First-principles data

ordered K1.5Na0.5ThO3 in C2/c, monoclinic
functional: r2SCAN
stiffness matrix element C11: 129 GPa
stiffness matrix element C12: 61.1 GPa
stiffness matrix element C13: 25.8 GPa
stiffness matrix element C22: 128 GPa
stiffness matrix element C23: 25.4 GPa
stiffness matrix element C33: 102 GPa

Ni9O10 in P-1
functional: r2SCAN+U
stiffness matrix element C44: 92.0 GPa
stiffness matrix element C55: 98.6 GPa
stiffness matrix element C66: 103 GPa
stiffness matrix element C14: -1.7 GPa
stiffness matrix element C15: 16.1 GPa
stiffness matrix element C16: -9.9 GPa

LaCu2Si2 in I4/mmm
functional: r2SCAN
stiffness matrix element C11: 205 GPa
stiffness matrix element C12: 50.8 GPa
stiffness matrix element C13: 81.6 GPa
stiffness matrix element C33: 179 GPa
stiffness matrix element C44: 91.2 GPa
stiffness matrix element C66: 66.1 GPa

ZnInAlTe3Se in P1, triclinic
functional: r2SCAN+rVV10
stiffness matrix element C24: 2.8 GPa
stiffness matrix element C25: -0.4 GPa
stiffness matrix element C26: -2.9 GPa
stiffness matrix element C34: 3.2 GPa
stiffness matrix element C35: 3.7 GPa
stiffness matrix element C36: -1.4 GPa

Fe5(TeO3)6Cl2 in P1, triclinic
functional: r2SCAN+U+rVV10
stiffness matrix element C24: -19.3 GPa
stiffness matrix element C25: 4.0 GPa
stiffness matrix element C26: -1.7 GPa
stiffness matrix element C34: -31.5 GPa
stiffness matrix element C35: 1.8 GPa
stiffness matrix element C36: 4.3 GPa

MnAu2Zn in Fm-3m, cubic
functional: r2SCAN
stiffness matrix element C11: 134 GPa
stiffness matrix element C12: 123 GPa
stiffness matrix element C44: 58.2 GPa

C5H10ClN3 in P21/c, monoclinic
functional: r2SCAN+rVV10
stiffness matrix element C11: 19.4 GPa
stiffness matrix element C12: 12.4 GPa
stiffness matrix element C13: 13.6 GPa
stiffness matrix element C22: 25.4 GPa
stiffness matrix element C23: 14.2 GPa
stiffness matrix element C33: 31.7 GPa

Ni3Sn2 in Pnma, orthorhombic
functional: r2SCAN
stiffness matrix element C44: 61.5 GPa
stiffness matrix element C55: 59.8 GPa
stiffness matrix element C66: 66.7 GPa

AuAsSe in P21/c, monoclinic
functional: r2SCAN+rVV10
stiffness matrix element C11: 157 GPa
stiffness matrix element C12: 18.9 GPa
stiffness matrix element C13: 16.4 GPa
stiffness matrix element C22: 124 GPa
stiffness matrix element C23: 28.4 GPa
stiffness matrix element C33: 34.2 GPa

CuBeGaSe3 in Cm
functional: r2SCAN
stiffness matrix element C11: 139 GPa
stiffness matrix element C12: 35.8 GPa
stiffness matrix element C13: 44.5 GPa
stiffness matrix element C22: 125 GPa
stiffness matrix element C23: 50.6 GPa
stiffness matrix element C33: 126 GPa

alpha-Mg2V2O7 in P21/c
functional: r2SCAN
stiffness matrix element C11: 176 GPa
stiffness matrix element C12: 60.9 GPa
stiffness matrix element C13: 62.5 GPa
stiffness matrix element C22: 181 GPa
stiffness matrix element C23: 73.8 GPa
stiffness matrix element C33: 178 GPa

Pt2CoAl in I4/mmm, tetragonal
functional: r2SCAN
stiffness matrix element C11: 312 GPa
stiffness matrix element C12: 176 GPa
stiffness matrix element C13: 164 GPa
stiffness matrix element C33: 315 GPa
stiffness matrix element C44: 101 GPa
stiffness matrix element C66: 155 GPa

C18H20N4O8 in P-1, triclinic
functional: r2SCAN+rVV10
stiffness matrix element C45: -2.6 GPa
stiffness matrix element C46: -1.4 GPa
stiffness matrix element C56: 4.5 GPa

SrMg2Ni2 in I4/mmm
functional: r2SCAN
stiffness matrix element C11: 83.8 GPa
stiffness matrix element C12: 36.3 GPa
stiffness matrix element C13: 43.8 GPa
stiffness matrix element C33: 93.2 GPa
stiffness matrix element C44: 31.2 GPa
stiffness matrix element C66: 31.6 GPa

La6Sb2Te3S in C2/m
functional: r2SCAN+rVV10
stiffness matrix element C11: 139 GPa
stiffness matrix element C12: 18.8 GPa
stiffness matrix element C13: 24.4 GPa
stiffness matrix element C22: 104 GPa
stiffness matrix element C23: 61.7 GPa
stiffness matrix element C33: 97.0 GPa

Y2NiIrB2N2 in P-4m2, tetragonal
functional: r2SCAN
stiffness matrix element C11: 310 GPa
stiffness matrix element C12: 155 GPa
stiffness matrix element C13: 139 GPa
stiffness matrix element C33: 410 GPa
stiffness matrix element C44: 112 GPa
stiffness matrix element C66: 155 GPa